Calculated properties

Compound, Space group, System, Functional, Remark, Result
ZrTaSi, I4/mmm, "(001) surface, 7.3 Å film", r2SCAN, "doubtful: the k-mesh, or the interpolation on it, may be too coarse", work function 3.05 eV
Ni2PtCo3, -, "thin film exposing the (001) face, ≈10 Å thick, Co → Cu substitution at the outermost Co sites", HISS, "doubtful: the run may have ended in a false, metastable or unconverged electronic or spin state", net moment 1.01 μB per atom
Sc2SbSe, "Pmmn, #59", "(001) surface, slab thickness = 6.9 Å", LDA, -, density of states within about 0.2 eV of the Fermi level 0.585 states/eV per atom
SrBa5O6, "C2/m, #12", -, r2SCAN, -, energy of formation -2.78 eV per atom